Calculated properties

When a bilayer of MoSSe (Se-Mo-S from the bottom) on MoSe2 midway between AbA BcB and AbA CaC stacking (stacking listed bottom to top, anions in uppercase, layers strained to a common in-plane lattice constant) is calculated with rev-vdW-DF2 in Quantum ESPRESSO on VASP's geometries (remark: not checked against measurements; sensitive to the choice of valence shells), the energy difference ΔE with respect to the AbA BcB stacking order is 13.17 meV per unit cell.